[ωB97M-V//ωB97X-D3(BJ)] the gas-phase dissociative ionization e⁻ + Mo(C2Me2)(CO)4 → Mo(CO)4 + MeC≡CMe⁺ + 2 e⁻, C2Me2: 2-butyne (remark: not checked against measurements): thermochemical threshold energy at 0 K = 10.97 eV
[ωB97M-V//ωB97X-D3(BJ)] gas-phase dissociative ionization e⁻ + CH2=CF → CF⁺ + CH2 + 2 e⁻, parent molecule: 1-fluorovinyl radical (remark: not checked against measurements): thermochemical threshold energy at 0 K = 14.42 eV